Calculated properties

PET-OMat-S (machine-learned potential) gives W2MoGe2Si4 (C2/m) a compression modulus of 194 GPa.

DFT-PBEsol predicts that orthorhombic Mo2C (remark: doubtful: it includes the strain energy of another functional's geometry) has a formation energy from the elements of -0.2 eV atom⁻¹. Experiment gives Mo2C (Pbcn) a formation enthalpy of -52.3 kJ/mol, or -0.181 eV/atom (orthorhombic, 298 K).

DFT-PBEsol predicts that a ScGe(001) slab (Cmcm) (9.3 Å thick film) has a work function Φ of 3.8 eV.

GW (G0W0 from PBE) predicts that K4IBr2Cl (I4/mmm) has a theoretical VBM–CBM gap of 6.2 eV.

hybrid DFT (HSE06) gives substitutional sulfur on the chlorine site in TiOHCl (Pmm2) (x_S = 25%) a net magnetic moment of the simulation cell (spin only) of 6.999 μ_B and a max. atomic spin moment ms of 1.584 μ_B.

hybrid DFT (HSE06) predicts that RuSbAs (Pmn21) (biaxially strained by -1% in the ordered crystal's own (010) plane) has a theoretical widest gap in the density of states around EF of 0.759 eV and a theoretical gap between the highest occupied and lowest unoccupied levels of 0.759 eV.

PET-OMat-S+D3(BJ) (machine-learned potential) predicts that a freestanding sheet of SnPtS4 (P2/m) (1-layer slab) has a cleavage energy Ecl of 0.4 J/m2.

rVV10 predicts that a neutral interstitial lithium atom in Na6SbBi (P-6m2) (24 atoms per supercell, pure elements as reference) (remark: doubtful: it includes the strain energy of another functional's geometry) has a formation energy of 0.4 eV.

DFT-PBEsol gives a (111) film of ThTl3 (about 11 Å thick, with La for the outermost Th) an average nearest-neighbor distance of 3.307 angstrom, a thickness d from the bottommost to the topmost atom of 8.391 angstrom and a distance from a substituted site to the nearest host atom in the film of 3.306 angstrom.

PBE+D3(BJ) gives 3R-TaS2 (R3m) a cell length a of 3.300 angstrom, a unit-cell edge length c of 17.86 angstrom, a mass per unit volume of 7.247 g/cm^3, an average nearest-neighbor distance of 2.466 angstrom and a mean layer spacing of 5.954 angstrom. Experiment gives it a = 3.32, c = 17.9 Å (3R). Experiment gives TaS2 (phase not stated) a density of 6.86 g/cm³.

DFT (r2SCAN) gives a neutral interstitial hydrogen atom in BaSrNb2O6 (P4/mmm) (30-atom host supercell) an average DOS within approximately ±0.4 eV of the Fermi level of 0.245 states/eV per atom.

DFT-PBEsol gives a neutral calcium vacancy in CaIn2 (P63/mmc) (In-rich case, periodic cell with 36 atoms) a formation energy of 0.4 eV.

r2SCAN0 predicts that Mg4Zn2O5Cl (P3m1) (far pair) has a theoretical gap between the highest occupied and lowest unoccupied levels of 2.959 eV.

DFT-PBEsol gives a neutral silicon-on-platinum antisite in HfPtSi (Pnma) (24 atoms per supercell, pure elements as reference) (remark: doubtful: it includes the strain energy of another functional's geometry) a formation energy of 2.2 eV.

DFT (r2SCAN) predicts that RuOs (C2/m) has an average DOS within approximately ±0.4 eV of the Fermi level of 0.701 states/eV per atom.

r2SCAN+rVV10 gives a freestanding sheet of BiSbTe3 (R3m) (2 ML) (remark: doubtful) an electron affinity (EA) of 4.3 eV.